{"formula": "(11-20)-oriented ordered Si0.5Ge0.5 surface", "sg": "P-6m2, #187", "case": "11.7 Å film, hydrogen-capped", "xc": "PBEsol0", "computed smallest direct gap [eV]": 2.791}
{"formula": "(010)-oriented NbW3 surface", "sg": "Cmmm, #65", "case": "9.0 Å film", "xc": "WC", "density of states within about 0.2 eV of the Fermi level [states/eV per atom]": 0.761}
{"formula": "(010)-oriented SnSi2Ge3 surface", "sg": "Imm2, #44", "case": "6.1 Å film, hydrogen-capped", "xc": "PBE0@PBE", "computed band gap [eV]": 2.33}
{"formula": "Sb2Te3", "sg": "R-3m, #166", "case": "2D sheet, 1 layer", "xc": "LDA", "electron affinity [eV]": 4.44}
{"formula": "(101)-oriented CuAl2-type AgIn2 surface", "case": "4.4 Å film", "xc": "PW91", "work function [eV]": 3.85}
{"formula": "KAuC2N2", "sg": "R-3, #148", "case": "Ba substitutional on K (site 1 of 2), 1 in 6", "xc": "GGA-PBEsol", "remark": "doubtful: it includes the strain energy of another functional's geometry", "substitution energy [eV]": -0.73}
{"formula": "HfWCN", "sg": "P3m1", "case": "(11-20) surface, 7.4 Å film", "xc": "LDA", "work function [eV]": 4.00}
{"formula": "MgZnSiO4", "sg": "I212121", "case": "Ga substituting for Zn, 1 in 4", "xc": "GGA-PBEsol", "computed widest gap near the Fermi level [eV]": 2.921, "computed gap between filled and empty levels [eV]": 0.000}
{"formula": "(111)-oriented CoCu3 surface", "sg": "Pm-3m, #221", "case": "4.1 Å film", "xc": "GGA-PBE", "remark": "doubtful: it includes the strain energy of another functional's geometry", "surface energy [J/m²]": 1.42}
{"formula": "hawleyite (CdS)", "case": "(110) slab, 8.3 Å film", "xc": "HSE", "electron affinity [eV]": 3.89, "expt.": "CdS (P63mc): electron affinity 4.5 eV"}
{"formula": "ordered Hf0.5Ti0.5O2", "sg": "Pc, #7", "xc": "GGA-PBEsol", "lattice constant a [Å]": 4.840, "lattice constant b [Å]": 5.268, "lattice constant c [Å]": 4.976}
{"formula": "SiO2", "sg": "P6322, #182", "case": "F substitutional on O (site 2 of 2), 1 in 24", "xc": "PW91", "remark": "doubtful: it includes the strain energy of another functional's geometry", "substitution energy [eV]": 3.80}
{"formula": "ordered Ge0.5Si0.5O2", "sg": "P21, #4", "xc": "PET-MAD-S 1.6 (machine-learned potential)", "volume [Å³ per atom]": 14.5}
{"formula": "Pt2GeSi", "sg": "Pmma", "case": "(100) surface, 7.5 Å film", "xc": "GGA-PBE", "surface energy [J/m²]": 0.61}
{"formula": "CuSn5O6", "sg": "P4mm", "case": "Ga substituting for Sn (site 3 of 5), 10% Ga", "xc": "LDA", "density of states within about 0.4 eV of the Fermi level [states/eV per atom]": 0.175}
{"formula": "Fe2GeO4", "sg": "Fd-3m", "xc": "GGA-PBEsol", "energy of formation [eV per atom]": -1.33}